{"formula": "As3 La8 Se4 Te1", "sg": "R-3m, #166", "xc": "r2SCAN+rVV10", "Se 4p projected DOS at the Fermi level (states/eV per Se atom)": 0.049}
{"formula": "Cs2 Np1 O6 Y1", "sg": "R-3m, #166", "xc": "r2SCAN", "shortest Np–O distance [Å]": 2.01, "shortest Y–O distance [Å]": 2.24, "shortest Cs–O distance [Å]": 3.02}
{"formula": "Mg5Rh4Pd", "sg": "P4/mmm", "xc": "r2SCAN", "bulk resistivity times mean free path along the axis where the product is largest [×10⁻¹⁶ Ω m²]": 16.8}
{"formula": "Ca2 Ge3 Pd1 Zn4", "sg": "P-4m2, #115", "xc": "r2SCAN", "bulk resistivity times mean free path along the axis where the product is largest [×10⁻¹⁶ Ω m²]": 39.5}